Computed values

At the ωB97M-V//ωB97X-D3(BJ) level, the post-reaction complex of the ligand exchange CrO2Cl2 + AlH3 → CrH(O)2Cl + AlH2Cl in the gas phase (singlet state) (remark: not checked against measurements) shows an enthalpy minus the summed enthalpies of the isolated reactants, all at 298 K of -228.8 kJ/mol.
According to r2SCAN, yttrium-doped wurtzite Ga0.75Sc0.25N (8.33% of cation sites) (zero stress, one Ga32Sc12Y4N48 special quasirandom structure (SQS), single-domain) (remark: the same calculation in r2SCAN+rVV10 missed its lab check) has a d33 piezoelectric coefficient of 13.6 pm/V, a d31 piezoelectric coefficient of -5.2 pm/V, a d15 piezoelectric coefficient of -3.6 pm/V and an effective thin-film piezoelectric constant d33,f, clamped in plane, along c of 8.19 pm/V.
According to HSE06 on r²SCAN geometries, an In atom (bonded to 5 O at 2.03 to 2.22 Å) in amorphous In-Ga-Zn oxide (In:Ga:Zn = 4:2:3) (defect-free, quenched sample 6) (remark: such values missed their lab check, which had only other elements; a learned potential made the glass) has a quadrupole coupling constant C_Q of ¹¹⁵In of 208 MHz.
According to RPBE//rev-vdW-DF2, the CH2C(CH2)NC* fragmentation step giving CH2CCH2* + CN* on a NiSi(111) slab with an Ni/Si mixed termination (remark: not checked against measurements) has a reaction energy with each species adsorbed separately of -0.66 eV.
According to LAK on r²SCAN geometries, an O atom (bonded to 3 In; 3.92 Å from the defect) at an O vacancy holding one H (charge +1; as H on metal; the missing O was bonded to 1 In, 1 Ga and 2 Zn; nearest metals Ga at 1.9 Å, Zn at 2.1 Å, Zn at 2.5 Å, In at 2.6 Å and Ga at 3.5 Å) in amorphous InGaZnO4 cooled from the melt at 3 K/ps (remark: such values missed their lab check; a learned potential made the glass) has a NQCC C_Q for ¹⁷O of 3.18 MHz.
According to PBEsol ΔSCF on r²SCAN+rVV10 geometries, a C atom (in C2H5Zn; bonded to 2 H, C and Zn) of reacted ZnEt2 (split into C2H5Zn (on As) and C2H5 (on Ga)) on bare GaAs(110) (coverage 0.74 per nm²) (remark: not checked against measurements; other products may be lower) has a core-level C 1s binding-energy shift (relative to C bonded to 2 H, C and Zn in gaseous ZnEt2) of -0.91 eV.
According to harmonic transition-state theory on RPBE//rev-vdW-DF2, the elementary step Al(N(CH3)2)3* + CoCl2* → Al(N(CH3)2)3Cl* + CoCl* on CoAl(110) with mixed Al/Co termination (remark: the barrier may be far too high, as the path may not begin at the reactant's lowest pose) has a lg(kf/s⁻¹) at 200 °C, site-normalised, unit coverages of -3.9, a lg(kf/s⁻¹) at 300 °C, site-normalised, unit coverages of -1.1 and a lg(kf/s⁻¹) at 400 °C, site-normalised, unit coverages of 0.9.
At the rev-vdW-DF2//r²SCAN+rVV10 level, the reaction HCl(g) → Cl(surface) + 1/2 H2(g) on initially clean Si(100)-p(2×2) with buckled dimers after adsorption of 13.5 Cl atoms per nm² (in-plane supercell area: 1.18 nm2) (remark: r2SCAN+rVV10 missed its lab check on metals; a rebuilt layer, which a real surface needn't reach) shows a cumulative average reaction energy up to this coverage, starting from zero of -1.17 eV.
According to rev-vdW-DF2//r²SCAN+rVV10, the reaction O-H* + SiH2(NHtBu)2 → O-SiH2(NHtBu)* + tBuNH2 (first ligand exchange) on α-cristobalite SiO2(101) with 4.9 Q3 silanols (single Si-OH) per nm² (1.63 nm² simulation cell) (remark: not checked against measurements) has an E_ads of the unreacted molecule (negative = bound) of -1.09 eV, a reaction energy ΔE, separated reactants → separated products of -1.14 eV, an energy change from separated reactants to products still adsorbed on the surface of -1.58 eV and a desorption energy of the volatile product of 0.44 eV.
At the r²SCAN+rVV10 level, Zn-Hf co-doped h-BN-like GaN (8.33% Zn, 8.33% Hf of cation sites), constrained to be planar (unstressed, disorder represented by a single Ga40Zn4Hf4N48 quasirandom cell) (remark: not checked against measurements) shows a total energy difference with respect to the wurtzite phase of 363.3 meV per formula unit.
According to optB88-vdW//rev-vdW-DF2, the surface reaction CH3NC(CH3)(O)O_ads → CH3C(O)O_ads + CH3N_ads over Cu(111) (remark: the same calculation in rev-vdW-DF2 missed its lab check) has an activation energy from the adsorbed reactant of 0.40 eV.
According to ωB97M-V//r²SCAN+rVV10, SiHMe3 adsorbed on hydroxylated monoclinic HfO2(-111), with 2.3 terminal OH and 2.3 bridging OH per nm² (non-dissociative adsorption, θ = 0.76 nm⁻²) (remark: not checked against measurements) has an energy of adsorption, negative when adsorption is favorable of -0.83 eV.
At the rev-vdW-DF2 level, cyclo[C(CHCH)CHCHCHCHCH]_ads → cyclo[C(CHCH)CCHCHCHCH]_ads + H_ads at the ruthenium (10-15) surface (remark: not checked against measurements) shows a reaction energy with each species adsorbed separately of -0.10 eV.
At the rev-vdW-DF2 level, the reaction MoHOCl2* + H* → MoOCl2* + H2* on Mo(110) (remark: this method puts whole depositions too far uphill; a pose with a barely broken bond is lower) shows a reaction energy with each species adsorbed separately of 0.88 eV.
According to harmonic transition-state theory on r²SCAN+rVV10//rev-vdW-DF2, the reaction Mo((CH3)3CN)2(N(CH3)2)(NH)* → Mo((CH3)3CN)2(HN(CH3)2)N* on Mo/N-terminated β-Mo2N(001) (remark: the same calculation in rev-vdW-DF2 missed its lab check on barriers; the program warned about an electronic state; a much lower path may exist) has a log10 of the forward rate constant in s⁻¹ at 200 °C of -8.8, a log10 of the forward rate constant in s⁻¹ at 300 °C of -4.9, a log10 of the forward rate constant in s⁻¹ at 400 °C of -2.1 and a log10(k_−1/s⁻¹), reverse step, T = 300 °C of 7.2.
At the harmonic transition-state theory on optB88-vdW//rev-vdW-DF2 level, the reaction Rh(CH2CHCH2)(CO)2* → Rh(CH2CHCH2)(CO)* + CO* on Rh(211) (remark: the same calculation in rev-vdW-DF2 missed its lab check on barriers) shows a log10 of the forward rate constant in s⁻¹ at 200 °C of 12.5, a log10 of the forward rate constant in s⁻¹ at 300 °C of 12.6, a log10 of the forward rate constant in s⁻¹ at 400 °C of 12.7, a log10 of the reverse rate constant in s⁻¹ at 300 °C, per site at unit coverages of 8.9 and a log10 of the reactive sticking coefficient at 300 °C of 0.0.